First-principles data

Formula & Symmetry & Functional & Remark & Result \\
\hline
β-Ta$_2$H & - & r²SCAN, for the best-conducting or the mean polarisation & above a zero of ε1 at 1.45 eV that is too damped to count & lowest plasmon energy (best-conducting or mean polarization) 22.05 eV \\
Bi$_3$Cu$_2$Sb$_3$O$_{14}$ & R-3m, #166 & r²SCAN+rVV10 & - & formation energy per atom -1.39 eV/atom \\
AgBS$_2$ & I-42d, #122 & r²SCAN & - & V/N 16.1 Å3/atom \\
Bi4O5Cl2 & P21/c & r²SCAN+rVV10 & - & formation energy per atom -1.37 eV/atom \\
InSbTe & Pnma, #62 & r²SCAN+rVV10 & - & net spin moment 0.00 μB per atom \\
GeO & P212121 & HSE & - & lattice thermal conductivity along the a axis at 300 K from the Boltzmann transport equation with HSE06 2.71 W/mK; lattice thermal conductivity along the b axis at 300 K from the Boltzmann transport equation with HSE06 2.66 W/mK; κ$_L$,c (300 K, BTE, HSE06) 2.85 W/mK; Λ$_{50}$ at 300 K (phonon BTE, HSE06) 17.6 nm; directionally averaged lattice thermal conductivity κ$_L$ of the isotopically pure crystal at 300 K from the HSE06 phonon BTE 2.78 W/mK; four-phonon scattering rate normalized to the total rate for heat-carrying phonons at 300 K (BTE at the HSE06 level) 5.0 % \\
Hg4CdSe5 & I-4m2 & r²SCAN & - & elastic shear modulus 14 GPa; elastic modulus (E) 38 GPa \\
ordered CdTe$_{0.5}$Se$_{0.5}$ & P-4m2, #115 & G0W0@r²SCAN & - & G₀W₀ valence-band complexity factor 0.9; G0W0 hole effective mass along the lightest direction 0.45 m_e; hole mass m$_h$ at the G_0W_0 level (max. over directions) 0.68 m_e; assured p-type complexity factor calculated with G0W0 0.9; assured valence-band density of states effective mass in the G0W0 approximation 0.46 m_e \\